Be1 Mg1 Se2 (space group #33); r²SCAN+rVV10; magnetic moment: 0.0 Bohr magnetons per atom
rhombohedral germanium(II) selenide; r²SCAN+rVV10; magnetic moment: 0.0 Bohr magnetons per atom